Simulation summary

| Formula | Space group | Case | Functional | Remark | Result |
|---|---|---|---|---|---|
| Pt2PdF9 | P321 | - | optB88-vdW | doubtful: a missing or small moment may come from starting with too little spin, or none | density of states within about 0.4 eV of the Fermi level 0.435 states/eV per atom |
| SrPd2Zn | C2/m, monoclinic | neutral Sr vacancy (20-fold site), calculated in a cell of 36 atoms | r2SCAN | - | density of states within about 0.4 eV of the Fermi level 0.310 states/eV per atom |
| Pd3S8 | R-3, rhombohedral | Se dopant on a S site (4-fold site), 1-in-24 replacement | LDA | - | density of states within about 0.4 eV of the Fermi level 0.493 states/eV per atom |
| SrRh2SiGe | I4mm, tetragonal | neutral Si vacancy, calculated in a cell of 25 atoms | AM05 | - | density of states within about 0.4 eV of the Fermi level 0.405 states/eV per atom |
| CoAl2 | P4/mmm, tetragonal | neutral N interstitial, calculated in a cell of 24 atoms | PBEsol | - | density of states within about 0.4 eV of the Fermi level 0.384 states/eV per atom |
| BaCaAg2Zn2 | C2/m, monoclinic | - | PBEsol | - | density of states within about 0.4 eV of the Fermi level 0.611 states/eV per atom |
| Ca3Cu7Ga2 | C2/m, monoclinic | Ge dopant on a Ga site, 1-in-6 replacement | LDA | - | density of states within about 0.4 eV of the Fermi level 0.472 states/eV per atom |
| InSb-IV | Cmcm, orthorhombic | Hf dopant on an In site (site 1 of 2), 1-in-12 replacement | PBEsol | - | density of states within about 0.4 eV of the Fermi level 0.385 states/eV per atom |
| Pd25Ge9 | P-3, trigonal | - | HSE06 | - | density of states within about 0.4 eV of the Fermi level 0.327 states/eV per atom |
| YAuGa6 | P4/mmm, tetragonal | neutral C interstitial, calculated in a cell of 32 atoms | AM05 | - | density of states within about 0.4 eV of the Fermi level 0.330 states/eV per atom |
| Ba2SrMgO | P4/mmm, tetragonal | Ca dopant on a Ba site, 1-in-12 replacement | BLYP | - | density of states within about 0.4 eV of the Fermi level 0.740 states/eV per atom |
| Nb16ZrV | C2/m, monoclinic | - | optPBE-vdW | - | density of states within about 0.4 eV of the Fermi level 1.482 states/eV per atom |
| HfTaW2Si2 | Fmm2, orthorhombic | - | rev-vdW-DF2 | - | density of states within about 0.4 eV of the Fermi level 0.671 states/eV per atom |
| lautite (CuAsS) | - | - | HSE06 | - | density of states within about 0.4 eV of the Fermi level 0.014 states/eV per atom |
| cubic SrFeO3 | - | Hf dopant on a Fe site, 1-in-7 replacement | r2SCAN | - | density of states within about 0.4 eV of the Fermi level 0.133 states/eV per atom; spin polarisation near the Fermi level -6.35 %; net spin moment of the cell 23.81 μB; largest spin moment on one atom 3.273 μB |
| Au5Ag4 | I4/mmm, tetragonal | - | vdW-DF3-opt2 | - | density of states within about 0.4 eV of the Fermi level 0.282 states/eV per atom |
| CaAgZnSi2 | I-4m2 | neutral Ag interstitial, 25-atom cell | HSE06 | - | density of states within about 0.4 eV of the Fermi level 0.139 states/eV per atom |
| ZrTi2VSi8 | Amm2 | neutral Si vacancy (next to 4 Si, 2 Ti and 2 V), 36-atom cell | HISS | - | density of states within about 0.4 eV of the Fermi level 0.195 states/eV per atom |
| MgYLuNi9 | R3m | - | r2SCAN | - | density of states within about 0.4 eV of the Fermi level 0.826 states/eV per atom; spin polarisation near the Fermi level -40.45 %; shear modulus (Hill average) 69.51 GPa; Young's modulus (Hill average) 180.9 GPa; elastic constant C11 246.1 GPa; elastic constant C12 113.5 GPa |
| Mg3Pd4Al | I4/mmm, tetragonal | neutral Pd vacancy, calculated in a cell of 32 atoms | r²SCAN+D3(BJ) | - | density of states within about 0.4 eV of the Fermi level 0.363 states/eV per atom |
| Hf2Zr2C | C2/m, monoclinic | - | PBEsol | - | density of states within about 0.4 eV of the Fermi level 0.770 states/eV per atom; shear modulus (Hill average) 63.21 GPa; Young's modulus (Hill average) 161.7 GPa; Poisson's ratio (Hill average) 0.279; longitudinal speed of sound in a polycrystal 4.573 km/s; transverse speed of sound in a polycrystal 2.531 km/s |
| Sc2Co3Pt | R-3m | neutral O interstitial, 24-atom cell | MS-PBEl | - | density of states within about 0.4 eV of the Fermi level 0.632 states/eV per atom; spin polarisation near the Fermi level -23.81 %; net spin moment of the cell 11.48 μB; largest spin moment on one atom 1.330 μB |
| HfTi2NbN4 | P4mm, tetragonal | neutral Ti vacancy (site 1 of 2), calculated in a cell of 32 atoms | HSEsol | - | density of states within about 0.4 eV of the Fermi level 0.292 states/eV per atom |
| 1T-VS2 | P-3m1 | Al substituting for V, 11.1% Al | AM05 | - | density of states within about 0.4 eV of the Fermi level 0.637 states/eV per atom; spin polarisation near the Fermi level 13.71 %; net spin moment of the cell 4 μB; largest spin moment on one atom 0.515 μB |